{"formula": "Rh(cod)Cp/purge/O3/purge cycle for thermal ALD of Rh on Rh(100)", "case": "doses: 10 Pa for 2 s then 100 Pa for 10 s, with 5 s purges, cod: 1,5-cyclooctadiene", "xc": "a mean-field microkinetic model on optB88-vdW//rev-vdW-DF2 (worse than guessing on published processes)", "remark": "this model missed its lab check; the model has no sink for the precursor's carbon, so any that stays limits growth; saturation is unsure, as dense layers rebuild the surface", "lower limit of the ALD temperature window (scanned from 50 to 400 °C) [°C]": 175}
{"formula": "clean AlN(10-10) surface", "case": "ordered monolayer of the sulfonic acid C10H5F17O3S (R-SO3H → RSO3* + H*, R = 1H,1H,2H,2H-perfluorodecyl, H* on a surface anion), molecular coverage 2.16 nm⁻², 1 per periodic cell", "xc": "optB88-vdW on rev-vdW-DF2 geometries", "remark": "not checked against measurements", "average reaction energy per adsorbate (uncoated surface and gas as reference, negative = favourable) [eV]": -6.16}